{"formula": "vacancy-compensated Al-doped Pca2₁ HfO₂, Al on 6.25% of cation sites and vacancies on 1.56% of O sites", "case": "clamped to the polar phase's (001) plane at +2% biaxial strain, in its own lowest orientation, one quasi-random Hf30Al2O63 cell", "xc": "GGA-PBEsol", "remark": "not checked against measurements", "energy relative to the polar orthorhombic Pca2_1 film [meV per formula unit]": -12.5}
{"formula": "vacancy-compensated Gd-doped Pca2₁ Hf₀.₅Zr₀.₅O₂, Gd on 6.25% of cation sites and vacancies on 1.56% of O sites", "case": "clamped to the polar phase's (001) plane at -1% biaxial strain, in its own lowest orientation, one quasi-random Hf15Zr15Gd2O63 cell", "xc": "DFT-LDA", "remark": "not checked against measurements", "energy relative to the polar orthorhombic Pca2_1 film [meV per formula unit]": 0.0}